First-principles data

Within DFT (r2SCAN), Sc3Ni2Al7 in R-3m is found to have a free-carrier plasma energy without interband screening of 4.11 eV, a minimum Drude plasma frequency over polarization directions of 2.96 eV, a lowest plasmon energy of 15.66 eV, a solar absorptivity of the opaque material of 43 %, a visible light transmittance of a 10 nm film of 21 % and a hyperbolic spectral bandwidth Δ(ħω) of 0.00 eV. Within r2SCAN+rVV10, triclinic C<sub>8</sub>H<sub>5</sub>N<sub>4</sub>NaO<sub>4</sub> in #2 is found to have a n(C 2p) per atom summed over filled states of 2.3, a C 2p-band center vs. VBM (occupied states) of -5.64 eV, a n(O 2p) per atom summed over filled states of 4.8, an O 2p-band center vs. VBM (occupied states) of -4.01 eV, a n(N 2p) per atom summed over filled states of 3.6 and a N 2p-band center vs. VBM (occupied states) of -3.83 eV. monoclinic Lu<sub>3</sub>U<sub>2</sub>O<sub>10</sub> in #12 was studied in r2SCAN+U, where its magnetic moment equals 0.07 μ_B/atom. TlSbO4 in Cmmm was studied in DFT (r2SCAN), where its average Tl Bader charge equals 1.76 e, its average Sb Bader charge equals 3.04 e and its average O Bader charge equals -1.20 e. Within r2SCAN+rVV10, Al4Sb3As in P-43m is found to have an energy separation between the two highest valence bands of 0.00 eV. tetragonal YScRuIn in #99 was studied in DFT (r2SCAN), where its lightness (L*) equals 76, its CIELAB a* (+ red, − green) equals 4, its b* (CIELAB color) equals 1 and its C* (CIELAB color) equals 4. tetragonal HfZr<sub>2</sub>Ni<sub>9</sub> in #123 was studied in DFT (r2SCAN), where its bulk elastic modulus equals 190 GPa. Within DFT (r2SCAN), tetragonal ScZrAu<sub>2</sub> in #123 is found to have a density of states at the Fermi level with spin-orbit coupling of 0.92 per eV per atom. CsScGeSe3 in P21/m was studied in r2SCAN + SOC, where its band gap E<sub>g</sub> including spin-orbit coupling (r2SCAN) equals 1.22 eV. rhombohedral Li<sub>2</sub>PtAl<sub>2</sub> in #166 was studied in DFT (r2SCAN), where its ε″ (interband, 0.5 eV) equals 15, its ε″ (interband, 0.75 eV) equals 9.5, its ε″ (interband, 1 eV) equals 14, its ε″ (interband, 1.25 eV) equals 17, its ε″ (interband, 1.5 eV) equals 11 and its ε″ (interband, 2 eV) equals 6.8. Within DFT (r2SCAN), hexagonal tantalum diboride is found to have a Ta-site V<sub>zz</sub> of 9.60 ×10²¹ V/m², an EFG asymmetry (Ta) of 0.00, an absolute value of the nuclear quadrupole coupling constant of tantalum of 736 MHz, a highest NQR transition frequency for Ta of 158 MHz and a B-site V<sub>zz</sub> of 0.02 ×10²¹ V/m². Within DFT (r2SCAN), monoclinic Yb<sub>2</sub>Zn<sub>3</sub>Ge<sub>3</sub> in #12 is found to have a computed SOC-corrected band gap of 0.00 eV.